First-principles data

When an O atom (neighbours Zn at 1.89 Å (which has 4 O), In at 2.06 Å (5 O), In at 2.16 Å (4 O), In at 2.45 Å (6 O); 2.31 Å from the defect) at an O vacancy holding one H (charge +1; as H on metal; the missing O was bonded to 3 In; nearest metals In at 2.1 Å, In at 2.3 Å, In at 2.4 Å, Zn at 3.1 Å and In at 3.8 Å) in amorphous In-Zn oxide (In:Zn = 5:1) is calculated with DFT-r2SCAN (remark: not checked against measurements; a learned potential made the glass; without the cell's charged background, about 0.2 eV higher per unit of positive charge; with the core hole its sign may differ), the O 1s binding energy shift without final-state effects, relative to the O average in the defect-free film is 0.69 eV and the initial-state O 1s core-level binding energy shift relative to the same atom in the defect-free structure is 0.67 eV.